DFT results

a-In-Zn-O (cation ratio In:Zn = 1:3), O atom (bonded to 1 In and 4 Zn at 2.00 to 2.47 Å), pristine, quenched model 3 | DFT-r2SCAN (remark: such values missed their lab check; a learned potential made the glass) | ¹⁷O QCC (C_Q) 1.84 MHz | quadrupolar asymmetry 0.68
low-density amorphous InGaZnO4 (4.75 g/cm³), O atom (bonded to 3 In and 1 Ga; 2.89 Å from the defect) at interstitial H (charge +1; as a hydroxyl; nearest metals Zn at 2.5 Å, In at 2.6 Å, Ga at 2.6 Å, Zn at 2.6 Å and Zn at 2.8 Å) | DFT-r2SCAN (remark: such values missed their lab check; a learned potential made the glass; includes a lasting rearrangement of the glass) | ¹⁷O QCC (C_Q) 1.08 MHz | quadrupolar asymmetry 0.21
a-In-Zn-O (cation ratio In:Zn = 1:1), O atom (bonded to 1 In and 3 Zn; 2.42 Å from the defect) at interstitial H (charge +1; as a hydroxyl; nearest metals Zn at 2.3 Å, Zn at 2.5 Å, In at 2.6 Å, Zn at 2.9 Å and In at 2.9 Å) | LAK on r2SCAN geometries (remark: such values missed their lab check; a learned potential made the glass) | ¹⁷O QCC (C_Q) 1.15 MHz
amorphous 2:1:1 indium-gallium-zinc oxide, O atom (bonded to 1 In, 1 Ga and 1 Zn; 2.69 Å from the defect) at interstitial H (charge -1; as H on metal; nearest metals Zn at 1.7 Å, In at 2.0 Å, Ga at 2.7 Å, In at 3.2 Å and In at 3.3 Å) | DFT-r2SCAN (remark: such values missed their lab check; a learned potential made the glass; usually not the lowest form at this charge) | ¹⁷O QCC (C_Q) 5.88 MHz | quadrupolar asymmetry 0.66
amorphous 1:1:2 indium-gallium-zinc oxide, O atom (bonded to 1 In and 2 Ga at 1.82 to 2.15 Å), pristine, quenched model 6 | LAK on r2SCAN geometries (remark: such values missed their lab check; a learned potential made the glass) | ¹⁷O QCC (C_Q) 3.80 MHz
amorphous Ga-Zn oxide (Ga:Zn = 2:1), O atom (bonded to 2 Ga and 1 Zn; 2.59 Å from the defect) at interstitial H (charge -1; as H on metal; nearest metals Ga at 1.6 Å, Ga at 1.9 Å, Ga at 2.6 Å, Zn at 2.7 Å and Zn at 3.2 Å) | HSE06 on r2SCAN geometries (remark: such values missed their lab check; a learned potential made the glass; usually not the lowest form at this charge) | ¹⁷O QCC (C_Q) 5.54 MHz
a-In-Ga-O (cation ratio In:Ga = 1:1), O atom (bonded to 1 In and 3 Ga; 2.93 Å from the defect) at an O vacancy holding one H (charge -1; as H on metal; the missing O was bonded to 1 In and 2 Ga; nearest metals In at 1.5 Å, Ga at 1.7 Å, Ga at 2.7 Å, Ga at 3.5 Å and In at 3.7 Å) | HSE06 on r2SCAN geometries (remark: such values missed their lab check; a learned potential made the glass; metals trap two of the electrons, and in HSE06 such forms are almost never as stable as charge +1) | ¹⁷O QCC (C_Q) 2.46 MHz
amorphous In-Ga-Zn oxide (In:Ga:Zn = 4:2:3), O atom (bonded to 3 In and 1 Zn; 3.18 Å from the defect) at an O vacancy (charge 0; the missing O was bonded to 1 In, 1 Ga and 2 Zn; nearest metals Ga at 1.7 Å, Zn at 1.9 Å, Zn at 2.0 Å, In at 2.9 Å and Ga at 3.2 Å) | HSE06 on r2SCAN geometries (remark: such values missed their lab check; a learned potential made the glass) | ¹⁷O QCC (C_Q) 3.27 MHz
amorphous 2:2:1 indium-gallium-zinc oxide, O atom (bonded to 1 In, 1 Ga and 1 Zn at 1.79 to 2.08 Å), pristine, quenched model 1 | HSE06 on r2SCAN geometries (remark: such values missed their lab check; a learned potential made the glass) | ¹⁷O QCC (C_Q) 5.45 MHz
amorphous 2:3:1 indium-gallium-zinc oxide, O atom (bonded to 1 In and 2 Ga at 1.91 to 2.13 Å), pristine, quenched model 1 | HSE06 on r2SCAN geometries (remark: such values missed their lab check; a learned potential made the glass) | ¹⁷O QCC (C_Q) 5.63 MHz
amorphous In-Ga-Zn oxide (In:Ga:Zn = 1:1:4), O atom (bonded to 2 Ga and 1 Zn; 3.66 Å from the defect) at an O vacancy (charge +2; the missing O was bonded to 1 In, 1 Ga and 2 Zn; nearest metals Zn at 1.7 Å, Zn at 2.1 Å, Ga at 2.3 Å, In at 2.7 Å and Zn at 3.1 Å) | HSE06 on r2SCAN geometries (remark: such values missed their lab check; a learned potential made the glass) | ¹⁷O QCC (C_Q) 5.45 MHz
amorphous 1:3:2 indium-gallium-zinc oxide, O atom (bonded to 3 Ga; 3.29 Å from the defect) at interstitial H (charge -1; as a hydroxyl; nearest metals Ga at 2.5 Å, Zn at 2.5 Å, Ga at 2.6 Å, In at 3.0 Å and Zn at 3.4 Å) | DFT-r2SCAN (remark: such values missed their lab check; a learned potential made the glass; metals trap two of the electrons, and in HSE06 such forms are almost never as stable as charge +1) | ¹⁷O QCC (C_Q) 5.84 MHz | quadrupolar asymmetry 0.16
a-Ga-Zn-O (cation ratio Ga:Zn = 1:5), O atom (bonded to 4 Zn at 1.89 to 2.19 Å), pristine, quenched model 1 | r2SCAN with semicore states (remark: such values missed their lab check; a learned potential made the glass) | ¹⁷O QCC (C_Q) -3.20 MHz
amorphous Ga-Zn oxide (Ga:Zn = 5:1), O atom (bonded to 2 Ga and 2 Zn at 1.87 to 2.26 Å), defect-free, quenched sample 1 | DFT-r2SCAN (remark: such values missed their lab check; a learned potential made the glass) | ¹⁷O QCC (C_Q) 3.47 MHz | quadrupolar asymmetry 0.28
amorphous In-Zn oxide (In:Zn = 5:1), O atom (bonded to 4 In; to 3 In without the defect; 2.65 Å from the defect) at interstitial H (charge -1; as H on metal; nearest metals In at 1.8 Å, In at 2.6 Å, In at 2.7 Å, In at 3.0 Å and In at 3.1 Å) | HSE06 on r2SCAN geometries (remark: such values missed their lab check; a learned potential made the glass; usually not the lowest form at this charge) | ¹⁷O QCC (C_Q) -2.98 MHz
am-In2O3, O atom (bonded to 3 In; 3.31 Å from the defect) at interstitial H (charge +1; as a hydroxyl; nearest metals In at 2.7 Å, In at 2.7 Å, In at 2.7 Å, In at 2.8 Å and In at 2.9 Å) | DFT-r2SCAN (remark: such values missed their lab check; a learned potential made the glass) | ¹⁷O QCC (C_Q) 5.15 MHz | quadrupolar asymmetry 0.21